Computed values

formula  symmetry  system  theory  remark  result  measured
B1 N2 Sc1  P3m1  -  GGA-PBE  -  hole effective mass m$_h$* harmonically averaged over directions 1.118 m0  -
AlB7N8  Cm  at 2 GPa  PBE+D3(BJ)  doubtful  hole effective mass m$_h$* harmonically averaged over directions 1.096 m0  -
C1 Ge1 Rb4 S2 Si2  Cm  ε = +2.4% along [100], all other strain components zero  PBEsol+D3(BJ)  doubtful  hole effective mass m$_h$* harmonically averaged over directions 1.714 m0  -
ordered InGa$_{0.5}$Al$_{0.5}$O$_3$  Cm  -  LDA  doubtful  hole effective mass m$_h$* harmonically averaged over directions 3.412 m0  -
Ge1 N4 Si1 Sn1  Pm  ε$_{biax}$ = -1.2% in the (100) plane  GGA-PBE  doubtful  hole effective mass m$_h$* harmonically averaged over directions 4.418 m0  -
Ag1 S1 Sb1 Se1  R3m  -  r²SCAN  -  hole effective mass m$_h$* harmonically averaged over directions 0.188 m0  -
boron nitride  Fmm2  ε = +2.4% along [100], all other strain components zero  rev-vdW-DF2  -  hole effective mass m$_h$* harmonically averaged over directions 0.945 m0; strain energy 13.32 meV atom⁻¹; tension-positive uniaxial stress 19.75 GPa  -
ordered TlAlS$_{0.5}$Se$_{1.5}$  P3m1  -  PBE+D3(BJ)  doubtful  hole effective mass m$_h$* harmonically averaged over directions 0.219 m0  -
Al1 B2 N2 P1  P3m1  -  PW91  -  hole effective mass m$_h$* harmonically averaged over directions 0.382 m0  -
PbF2  P41212  -  LDA  -  hole effective mass m$_h$* harmonically averaged over directions 2.569 m0  -
WMoS4  P-6m2  +1.2% biaxial strain in the (0001) plane  r²SCAN  -  hole effective mass m$_h$* harmonically averaged over directions 0.604 m0  -
SrSnS3  Pnma  +3% uniaxial strain along [100]  PBE+D3(BJ)  -  hole effective mass m$_h$* harmonically averaged over directions 0.841 m0; strain energy 3.234 meV atom⁻¹; tension-positive uniaxial stress 1.431 GPa  -
ordered Ba$_{0.5}$Sr$_{0.5}$Zr$_{0.5}$Ti$_{0.5}$O$_3$  Pmmm  -0.8% [010] uniaxial strain  GGA-PBE  doubtful  hole effective mass m$_h$* harmonically averaged over directions 1.295 m0  -
Y7GaN8  P-6m2  -  GGA-PBEsol  -  hole effective mass m$_h$* harmonically averaged over directions 0.318 m0  -
Hf2GeSiO8  C2/m  -  vdW-DF-C09  -  hole effective mass m$_h$* harmonically averaged over directions 1.713 m0  -
In1 O6 Pb2 Sb1  P4/mmm  -  AM05  doubtful  hole effective mass m$_h$* harmonically averaged over directions 0.655 m0  -
lithium metagermanate  Cmc2$_1$  -  r²SCAN  doubtful  hole effective mass m$_h$* harmonically averaged over directions 2.758 m0  -
Ba1 Cl1 F1  P4/nmm  -1.5% biaxial (100) strain at constant perpendicular cell length  GGA-PBEsol  -  hole effective mass m$_h$* harmonically averaged over directions 1.313 m0; average of the two in-plane principal stresses (tension taken as positive) -1.826 GPa  -
β-tridymite silicon dioxide  -  ε = +2.4% along [11$\bar{2}$0], all other strain components zero  GGA-PBEsol  doubtful  hole effective mass m$_h$* harmonically averaged over directions 1.473 m0  -
cubic calcium zirconium oxide  -  P = 3 GPa  r²SCAN  doubtful  hole effective mass m$_h$* harmonically averaged over directions 1.274 m0  -
selenium  P3$_1$21  ε$_{biax}$ = +1.5% in the (0001) plane  r2SCAN+rVV10  -  hole effective mass m$_h$* harmonically averaged over directions 0.399 m0; strain energy 0.563 meV atom⁻¹; average of the two in-plane principal stresses (tension taken as positive) 0.289 GPa  unstrained Se (trigonal, P3121): hole mass = 1.4 m_e (density-of-states)
Cd1 Pb1 S2  R$\bar{3}$m  lattice parameters set to PbCdSe$_2$ values  GGA-PBE  -  hole effective mass m$_h$* harmonically averaged over directions 0.585 m0  -
Sb2SSeI2  Pmn21  +2.4% uniaxial strain along [010]  r2SCAN+rVV10  doubtful  hole effective mass m$_h$* harmonically averaged over directions 1.986 m0  -
B2NP  P-6m2  -  GLLB-SC  -  hole effective mass m$_h$* harmonically averaged over directions 0.114 m0  -